MnFe2CoNi2 in P2/m
functional: PET-OMat-S (machine-learned potential)
energy of formation: -0.01 eV/atom

ordered Sn0.5Ge0.5Te2, nanosheet
functional: DFT (PBEsol)
energy of formation: 0.04 eV/atom